Al3Zn [Pm-3m], (111) surface plane / r2SCAN / vacuum work function: 4.00 eV
silver(I) orthoborate [R32] / r2SCAN+rVV10 / magnetic moment per atom: 0.00 μB per atom
AgSi4As3 [P-43m] / r2SCAN / theoretical density: 4.16 g/cm³ / E_coh: 3.52 eV atom⁻¹ / density of states at the Fermi energy: 0.068 per eV per atom
Nb2InO6 [P42/mnm], (001) surface plane / r2SCAN / γ_surf: 0.46 J/m2
NiScP [Pnma] / r2SCAN / theoretical density: 5.39 g/cm³ / E_coh: 5.30 eV atom⁻¹ / density of states at the Fermi energy: 0.05 per eV per atom
Y3S4 [I4/mmm], start: r²SCAN / G0W0 from r2SCAN / excited-electron lifetime at 2 eV from one-shot GW: 4.0 fs / mean free path for inelastic scattering of 2 eV electrons at the G0W0 level: 2.4 nm / hot-hole lifetime at 2 eV (G0W0): 24.2 fs / inelastic scattering length of holes at 2 eV in the G0W0 approximation: 5.1 nm / mean free path for inelastic scattering of 5 eV electrons at the G0W0 level: 0.8 nm
C29H4 [P-1] / r2SCAN+rVV10 / formation energy per atom: -0.01 eV atom⁻¹
Cd2Si2As3P [C2] / TASK / calculated bandgap: 1.99 eV
niobyl phosphate [Pna21] / r2SCAN / theoretical density: 2.99 g/cm³ / E_compound − E_competing phases: 46 meV/atom / E_coh: 6.08 eV atom⁻¹
AlGaO3 [Pnma] / r2SCAN / theoretical density: 4.90 g/cm³ / E_compound − E_competing phases: 4 meV/atom / E_coh: 5.68 eV atom⁻¹
Be5Si3 [P3m1] / PBEsol / theoretical density: 2.06 g/cm³ / E_compound − E_competing phases: 325 meV/atom / density of states at the Fermi energy: 0.26 per eV per atom
Al5Mg [Cmcm] / optB86b-vdW / formation energy per atom: 0.02 eV atom⁻¹
TaHfCP [P63mc] / r2SCAN / shear modulus: 152 GPa / Young's modulus E: 372 GPa
MnGaV2O8 [P-1] / r2SCAN+U / min ω_opt(Γ): 92 cm⁻¹
zinc silicon diarsenide [I212121] / r2SCAN+rVV10 / theoretical density: 4.76 g/cm³ / E_coh: 3.41 eV atom⁻¹ [lab value: ZnSiAs2 (chalcopyrite, I-42d): density = 4.7 g/cm³]
Fe6MnGe2 [P-3m1] / r2SCAN / mean atomic volume: 12.1 Å^3/atom
La4OsCI2 [P-3m1], spin-orbit: if heavy / Eliashberg theory (on r2SCAN's linear response, with PBEsol's spin-orbit correction) / clean-limit coherence length (r2SCAN, with any SOC correction): 219 nm / λ × mean-squared phonon energy: 149 meV²
In5As3P2 [Imm2] / r2SCAN+rVV10 / formation energy per atom: -0.35 eV atom⁻¹
CoVB [P-62m] / PBEsol (remark: the magnetic order is undecided) / magnetic moment per atom: 0.24 μB per atom
Be4HgTeSe3 [R3m], temperature: 300 / Boltzmann equation in PET-MAD, on a structure that the potential relaxed and DFT didn't / fractional contribution of the wave-like channel to κph at room temperature from the BTE using a machine-learning potential (MLP): 0.50 % / four-phonon scattering rate normalized to the total rate for heat-carrying phonons at room temperature (BTE with MLP force constants): 8.8 % / cutoff MFP giving half of the total lattice thermal conductivity at room temperature by the BTE with a machine-learned force field: 42.5 nm / phonon thermal conductivity along a at room temperature from the BTE with MLIP force constants: 19.41 W/m·K / phononic thermal conductivity κph parallel to the crystallographic b axis at room temperature from the BTE with a machine learning potential (MLP): 19.41 W/m·K / lattice thermal conductivity along [001] at room temperature obtained by solving the BTE with MLIP force constants: 3.75 W/m·K
Ti4C3N [R-3m] / r2SCAN / 300 K resistivity of 8-nm-wide square nanowires from r2SCAN, corrected for spin-orbit interaction where applicable: 30.3 μΩ cm / electron transport relaxation time τtr at room temperature (Drude model, r2SCAN, incl. any SOC correction): 18.1 fs / phonon-limited resistivity at 77 K from the Ziman formula (r2SCAN, including any spin-orbit correction): 0.58 μΩ cm / r²SCAN intraband plasma frequency with spin-orbit coupling correction, if any: 4.42 eV / phonon-limited TCR at room temperature (r2SCAN, including any SOC correction): 0.522 % per K / ρ_max/ρ_min over directions (r2SCAN, SOC-corrected where applicable): 1.67
Ta3Y2SmO12 [P2/c] / r2SCAN / mean atomic volume: 12.5 Å^3/atom
Ga2Pd6S9 [F222], gap: own, wavelength: 193, period: 100, width: 30, height: 150 / Meep, on r2SCAN with the gap of VASP's r2SCAN / WGP extinction ratio at λ = 193 nm: 25.4 dB / transmittance of the wire-grid polarizer at 193 nm: 28 %
WGd6O12 [R-3] / r2SCAN / theoretical density: 8.18 g/cm³ / E_compound − E_competing phases: -23 meV/atom / E_coh: 6.99 eV atom⁻¹
VBiK2O6 [Pnma] / r2SCAN / formation energy per atom: -1.91 eV atom⁻¹
PrY4PtAu4Ga30 [P4/m] / r2SCAN / theoretical density: 7.78 g/cm³ / E_compound − E_competing phases: 37 meV/atom / density of states at the Fermi energy: 0.25 per eV per atom
Zn2CdHgS4 [I-42m] / r2SCAN / DOS effective mass of electrons mde: 0.15 m0 / valence-band DOS effective mass: 1.38 m0 / minimum energy separation to the next conduction band for states near the CBM: 2.47 eV / minimum directional electron effective mass: 0.16 m0 / m*e along the heaviest axis: 0.17 m0 / energy separation between the CBM and the opposite-spin conduction band edge: 0.00 eV
AgCa2O3 [Immm] / r2SCAN / theoretical density: 4.78 g/cm³ / E_compound − E_competing phases: 96 meV/atom / E_coh: 4.73 eV atom⁻¹ / density of states at the Fermi energy: 0.10 per eV per atom
GaCsTe2 [C2/c] / DD-RSH-CAM with spin-orbit coupling / offset of the lowest direct gap above the band gap calculated with DD-RSH-CAM: 0.36 eV
mercury thioindate [Fd-3m] / r2SCAN+rVV10 / formation energy per atom: -0.66 eV atom⁻¹
ZrNbWO10As [P2] / TASK / calculated Eg^dir − Eg (TASK): 0.02 eV
AcYO3 [Pnma] / r2SCAN / magnetic moment per atom: 0.00 μB per atom